First-principles data

At the GFN1-xTB (tight binding) level, InGa3Al2P6 [#8] (biaxial ε∥ = +2.4%, (100) plane) shows an energy relative to the unstrained cell of 11.23 meV/atom and a mean in-plane stress, positive in tension of 3.217 GPa.
At the PET-OMat-S+D3(BJ) (machine-learned potential) level, Cu2SeSO8 [#38] (biaxial ε∥ = -3%, (001) plane) shows an energy relative to the unstrained cell of 9.926 meV/atom and a mean in-plane stress, positive in tension of -4.827 GPa.
At the MACE-MPA-0 (machine-learned potential) level, TiTaN [Cmmm] (+1.8% shear strain between [100] and [001]) shows an energy relative to the unstrained cell of 1.598 meV/atom and a shear stress of 2.187 GPa.
According to r²SCAN, TaMnCoAl [#216] (+1.5% uniaxial deformation along [110], cell otherwise fixed) (remark: doubtful: it includes the strain energy of another functional's geometry) has an energy relative to the unstrained cell of 10.04 meV/atom.
At the PBE level, fluorite-type strontium chloride [#225] (under +2.25% shear between [110] and [001]) shows an energy relative to the unstrained cell of 0.402 meV/atom and a shear stress of 0.193 GPa.
At the PBE level, hexagonal barium titanium sulfide [#194] (+1% uniaxial deformation along [1-100], cell otherwise fixed) shows an energy relative to the unstrained cell of 0.422 meV/atom and a uniaxial stress, positive in tension of 0.749 GPa.
According to PBEsol, In4PAsSb2 [#160] (under +4.5% shear between [1-100] and [0001]) has an energy relative to the unstrained cell of 4.005 meV/atom and a shear stress of 0.944 GPa.
At the PET-OMat-S+D3(BJ) (machine-learned potential) level, CdI2-type hafnium disulfide (+2% uniaxial deformation along [11-20], cell otherwise fixed) shows an energy relative to the unstrained cell of 3.716 meV/atom and a uniaxial stress, positive in tension of 2.725 GPa.
According to PET-MAD-S 1.6+D3(BJ) (machine-learned potential), wolframite-type ScTaO4 [P2/c] (-4.5% biaxial strain in the (001) plane) has an energy relative to the unstrained cell of 50.87 meV/atom and a mean in-plane stress, positive in tension of -16.72 GPa.
At the PBE level, CsO3Cl [R3m] (+1.5% biaxial strain in the (11-20) plane) shows an energy relative to the unstrained cell of 0.176 meV/atom and a mean in-plane stress, positive in tension of 0.273 GPa.
According to Tersoff (force field), 4H-germanium (biaxial ε∥ = +0.75%, (10-10) plane) has an energy relative to the unstrained cell of 1.364 meV/atom and a mean in-plane stress, positive in tension of 1.278 GPa.
At the PET-OMat-S (machine-learned potential) level, NbMoAs2 [#187] (under +2.4% shear between [1-100] and [11-20]) shows an energy relative to the unstrained cell of 1.924 meV/atom and a shear stress of 1.561 GPa.
According to SevenNet-l3i5 (machine-learned potential), AsTe [#225] ((001)-plane biaxial strain: +1%, cell clamped out of plane) has an energy relative to the unstrained cell of 2.718 meV/atom and a mean in-plane stress, positive in tension of 1.636 GPa.
At the PET-OMat-S (machine-learned potential) level, CoPt2NiGe4 [#6] (ε_[100] = +1.6%, uniaxial) shows an energy relative to the unstrained cell of 1.093 meV/atom and a uniaxial stress, positive in tension of 1.418 GPa.
According to PBEsol, Pb2SSe [P4/nmm] (-0.75% biaxial strain in the (001) plane) has an energy relative to the unstrained cell of 1.491 meV/atom and a mean in-plane stress, positive in tension of -1.153 GPa.
At the LDA level, ordered GaTe0.5Se0.5 [#156] (biaxial ε∥ = +1.6%, (0001) plane) shows an energy relative to the unstrained cell of 3.763 meV/atom and a mean in-plane stress, positive in tension of 1.448 GPa.
According to PET-MAD-S 1.6 (machine-learned potential), zinc-blende gallium arsenide ((110)-plane biaxial strain: +2.4%, cell clamped out of plane) has an energy relative to the unstrained cell of 11.98 meV/atom and a mean in-plane stress, positive in tension of 3.361 GPa.
According to PET-OMat-S (machine-learned potential), a 2D form of BiInSb2Te6 (isotropic in-plane strain of -1.2%) has an energy relative to the unstrained cell of 1.965 meV/atom and a mean in-plane stress, positive in tension of -0.812 N/m.
At the MACE-MPA-0 (machine-learned potential) level, KLiTa2O6 [Pmm2] (+0.8% uniaxial strain along [010]) shows an energy relative to the unstrained cell of 0.738 meV/atom and a uniaxial stress, positive in tension of 2.259 GPa.
According to Stillinger-Weber (force field), ordered ZnS0.8Se0.2 [#160] (ε_[11-20] = -2.25%, uniaxial) has an energy relative to the unstrained cell of 2.507 meV/atom and a uniaxial stress, positive in tension of -1.835 GPa.
According to PET-OMat-S (machine-learned potential), NbMoN2 [P-3m1] (-1% uniaxial strain along [0001]) has an energy relative to the unstrained cell of 1.804 meV/atom and a uniaxial stress, positive in tension of -5.492 GPa.
According to PET-OMAD-S (machine-learned potential), LuTa3O9 [P21/m] (-1.5% biaxial strain in the (100) plane) has an energy relative to the unstrained cell of 4.443 meV/atom and a mean in-plane stress, positive in tension of -3.944 GPa.
At the MACE-MPA-0 (machine-learned potential) level, zirconia [#60] (under +4.5% shear between [100] and [001]) shows an energy relative to the unstrained cell of 8.323 meV/atom and a shear stress of 4.455 GPa.
According to PET-OMAD-S (machine-learned potential), ordered ZnS0.4Te0.6 [#160] (ε_[1-100] = -0.75%, uniaxial) has an energy relative to the unstrained cell of 0.289 meV/atom and a uniaxial stress, positive in tension of -0.517 GPa.
According to PET-OMAD-S+D3(BJ) (machine-learned potential), BiSb5Te6 [P3m1] (+0.5% uniaxial strain along [11-20]) has an energy relative to the unstrained cell of 0.059 meV/atom and a uniaxial stress, positive in tension of 0.135 GPa.
According to Vashishta (force field), wurtzite InP [P63mc] (+2% uniaxial strain along [0001]) has an energy relative to the unstrained cell of 3.441 meV/atom and a uniaxial stress, positive in tension of 2.169 GPa.
At the SevenNet-0 (machine-learned potential) level, WMoC2 [Pmm2] (+1.6% uniaxial strain along [010]) shows an energy relative to the unstrained cell of 2.585 meV/atom and a uniaxial stress, positive in tension of 4.861 GPa.
According to PET-OMat-S (machine-learned potential), Al2AsSb [P3m1] (+1.5% uniaxial strain along [1-100]) has an energy relative to the unstrained cell of 1.662 meV/atom and a uniaxial stress, positive in tension of 1.292 GPa.
According to PET-MAD-S 1.6 (machine-learned potential), IrAgCuIn [#47] (biaxial ε∥ = -1.5%, (001) plane) has an energy relative to the unstrained cell of 5.541 meV/atom and a mean in-plane stress, positive in tension of -4.003 GPa.
According to Stillinger-Weber (force field), zinc sulfide [#186] (under +2.25% shear between [1-100] and [0001]) has an energy relative to the unstrained cell of 0.650 meV/atom and a shear stress of 0.478 GPa.
At the PET-OMat-S (machine-learned potential) level, ordered Ge0.625Si0.375 [#160] ((0001)-plane biaxial strain: +3%, cell clamped out of plane) shows an energy relative to the unstrained cell of 20.46 meV/atom and a mean in-plane stress, positive in tension of 4.511 GPa.
At the PET-OMAD-S+D3(BJ) (machine-learned potential) level, tantalum(V) nitride [#44] (biaxial ε∥ = -3%, (001) plane) shows an energy relative to the unstrained cell of 34.90 meV/atom and a mean in-plane stress, positive in tension of -17.62 GPa.